First-principles data

Task: estimate the HSE06 on r²SCAN geometries result for a Ga atom (neighbours O at 1.82, 1.83 and 1.90 Å; nearest metal In at 2.99 Å; 1.85 Å from the defect) at an O vacancy (charge +1; the missing O was bonded to 1 In and 1 Ga; nearest metals Ga at 1.9 Å, In at 1.9 Å, In at 3.2 Å, Zn at 3.5 Å and Zn at 3.9 Å) in low-density a-InGaZnO4 (ρ = 4.75 g/cm³) (remark: a learned potential made the glass; this form is never the stable one in HSE06).
Answer: s-projected atomic spin population (PAW sphere) 0.054 electrons, atomic p spin population (PAW sphere) 0.081 electrons and d-projected spin population within the atomic PAW sphere 0.008 electrons